DFT results

At the Boltzmann equation in r²SCAN+rVV10 level, MgCdSe2 in P-4m2 shows a coherence fraction κC/(κP + κC) at 300 K from r2SCAN BTE calculations of 0.95 %, a lattice thermal conductivity anisotropy ratio κ_max/κ_min at 300 K (BTE, r2SCAN) of 1.20, a lattice thermal conductivity along the least conductive direction at 300 K (BTE, r2SCAN) of 6.00 W m-1 K-1, a mean relative phonon linewidth at 300 K (BTE, r2SCAN) of 1.24 % and an isotropically averaged lattice contribution to the thermal conductivity at 300 K (vdW-corrected r2SCAN) of 6.81 W m-1 K-1.

According to r2SCAN, Hf8C2N3 in C2/m has a volume of 14.6 Å³ per atom.

According to r2SCAN, Ba2S in P4/nmm has a current spin polarization (I_maj − I_min)/(I_maj + I_min) of 0.00 %, an ωp,min over all directions of 0.89 eV, a largest plasma energy ħω_p along any direction of 2.46 eV, a ρλ product of 36.2 10⁻¹⁶ Ω m², a ρλ along the best axis of 26.0 10⁻¹⁶ Ω m² and a resistivity–mean free path product along the least favorable axis of 164.0 10⁻¹⁶ Ω m².

According to r2SCAN, Ti3GaN2 in P63/mmc has a r2SCAN resistivity of a square wire of width 8 nm at 300 K, including any spin-orbit correction of 92.1 μΩ-cm, a Drude relaxation time at 300 K of 8.34 fs, a ρph(77 K) from Ziman's formula (r2SCAN, with any SOC correction) of 5.26 μΩ-cm, an intraband plasma energy at the r2SCAN level of 2.77 eV, a (1/ρ)(dρ/dT) of the phonon-limited resistivity at 300 K in r2SCAN with any SOC correction of 0.463 % per K and a ratio of worst-direction to best-direction resistivity in r2SCAN, after any SOC correction of 1.11.

According to r²SCAN, from the optical spectrum, Zn2Cu15Sr2 in R-3m has an intraband plasma frequency of 4.82 eV.

At the r²SCAN+U, from the elastic constants level, VHfO4 in P2/c shows a compressional wave speed in the polycrystal of 6.96 km/s, a shear-wave speed in the polycrystal of 3.62 km/s and a Debye temperature θD calculated from elastic constants of 552 K.

At the r2SCAN level, TiSn(BO3)2 in R-3 shows a volume of 11.1 Å³ per atom.

At the HSE06 level, PbKIO6 in P312 shows a ΔEf of -0.70 eV/atom.

According to r2SCAN, ZnRu in P-6m2 has a ΔEf of 0.04 eV/atom.

According to r2SCAN, Sc5N4 in C2/m has a density of 4.04 g/cm3, a decomposition energy (negative if stable) of 4 meV per atom, a cohesive energy (E_coh) of 6.31 eV/atom and a DOS at the Fermi level of 0.22 per eV per atom.

According to r2SCAN, Heusler SnFeCo2 in Fm-3m has a shear modulus of 85 GPa and a Young's modulus of 221 GPa.

According to r2SCAN, Ag3Sb in Fm-3m has a current spin polarization (I_maj − I_min)/(I_maj + I_min) of 0.00 %, an ωp,min over all directions of 3.55 eV, a largest plasma energy ħω_p along any direction of 3.55 eV, a ρλ product of 25.9 10⁻¹⁶ Ω m², a ρλ along the best axis of 25.9 10⁻¹⁶ Ω m² and a resistivity–mean free path product along the least favorable axis of 25.9 10⁻¹⁶ Ω m².

At the r²SCAN, with independent particles level, Sn3Co2La9 in P-3m1 shows a k_film(193 nm) of 2.12 and an optical constant n of the film at a wavelength of 193 nm of 0.53.

According to r2SCAN, AgDyO2 in R-3m has an incompressibility of 119 GPa.

According to r2SCAN, MoMgF6 in R-3 has a ΔEf of -3.15 eV/atom.

At the r2SCAN level, RhPt2Ge in Fmmm shows a density of 15.90 g/cm3, a decomposition energy (negative if stable) of 36 meV per atom, a cohesive energy (E_coh) of 5.51 eV/atom and a DOS at the Fermi level of 0.86 per eV per atom.

At the Boltzmann transport at a constant relaxation time (r²SCAN's bands fitted to HSE06's, with spin-orbit coupling) level, Ga4SnSb2Se in I-4 (temperature: 600, bands: hse06) shows a thermopower of the undoped material at 600 K of -208 uV/K.

According to r²SCAN+rVV10 with independent particles and HSE06's gap, where absorption reaches 1 per μm, Ge2TeSe2 in Cc (gap: HSE06, wavelength: 589, thickness: 500) (remark: by direct transitions alone, 0.17 eV above the indirect gap) has an absorption onset (α = 1 μm⁻¹) of 1.86 eV.

According to r²SCANh, Ga6La4O15 in Ima2 has an electronic contribution to the dielectric constant of 3.68, a min ω_opt(Γ) of 42 cm^-1 and a highest zone-centre phonon wavenumber with the longitudinal-optical (LO) correction of 775 cm^-1.

At the r²SCAN+rVV10 level, MoNb8 in Fmmm shows a magnetic moment of 0.00 Bohr magnetons per atom.

According to r²SCAN, of the electrons alone, at long wavelengths, Al5Sb3Te3 in Cm has a Δn of 0.036 and a refractive index (RI) of 2.969.

According to r2SCAN, AlMn6Si in P4/mmm has a maximum local magnetic moment of 3.55 μB, a saturation magnetic polarisation Js of 0.35 T, an absolute value of the spin polarization at EF of 77 % and an energy by which FM order is favored over the best competing order of -195 meV per magnetic atom.

According to r2SCAN, TeSe5 in C2 has a magnetic moment of 0.00 Bohr magnetons per atom.

At the r²SCAN+rVV10 level, Tc2ULa2 in C2/c shows a magnetic moment of 0.00 Bohr magnetons per atom.

According to r2SCAN, Pd4La3Ge4 in Immm has a density of 7.99 g/cm3, a decomposition energy (negative if stable) of -2 meV per atom, a cohesive energy (E_coh) of 4.94 eV/atom and a DOS at the Fermi level of 0.64 per eV per atom.

According to Boltzmann equation in r²SCAN+rVV10, PdHf4C3 in P63/mmc (temperature: 300, grain: 20) (remark: without scattering by electrons; metallic, and in good metals electrons carry most of the heat; the lattice part leaves out scattering by electrons, so may be too high) has a BTE-calculated mean phonon thermal conductivity κph at 300 K using the r²SCAN functional of 7.72 W m-1 K-1, a lattice thermal conductivity along the least conductive direction at 300 K (BTE, r2SCAN) of 3.72 W m-1 K-1, a lattice thermal conductivity anisotropy ratio κ_max/κ_min at 300 K (BTE, r2SCAN) of 2.61 and a r²SCAN+rVV10 κl,avg at T = 300 K and grain size d = 20 nm of 3.44 W m-1 K-1.

According to HSE06, on the structure from HSEsol, of the electrons alone, at long wavelengths, Al2GeTe in I-42d has a HSE06 refractive index of 3.130 and a HSE06 birefringence of 0.022.

According to Boltzmann equation in r²SCAN, CaGd4ON4 in I4/m (remark: without scattering by spins) has a lattice thermal conductivity anisotropy ratio κ_max/κ_min at 300 K (BTE, r2SCAN) of 1.13, a lattice thermal conductivity along the least conductive direction at 300 K (BTE, r2SCAN) of 7.59 W m-1 K-1 and a BTE-calculated mean phonon thermal conductivity κph at 300 K using the r²SCAN functional of 7.91 W m-1 K-1.

According to r²SCAN+rVV10, Nb6MoRu in R-3m has a volume of 16.9 Å³ per atom.

At the phonons alone in r²SCAN, at 300 K level, Sc5O7 in C2/m shows an electron λ_mfp (300 K, r2SCAN) of 7.0 nm.

At the r2SCAN level, V4AlSn in Cmmm shows a magnetic moment of 0.00 Bohr magnetons per atom.

According to Boltzmann equation in r²SCAN+rVV10, Sc2S3 in R-3 has a coherence fraction κC/(κP + κC) at 300 K from r2SCAN BTE calculations of 8.90 %, a lattice thermal conductivity anisotropy ratio κ_max/κ_min at 300 K (BTE, r2SCAN) of 1.11, a lattice thermal conductivity along the least conductive direction at 300 K (BTE, r2SCAN) of 5.00 W m-1 K-1, a mean relative phonon linewidth at 300 K (BTE, r2SCAN) of 1.55 % and an isotropically averaged lattice contribution to the thermal conductivity at 300 K (vdW-corrected r2SCAN) of 5.36 W m-1 K-1.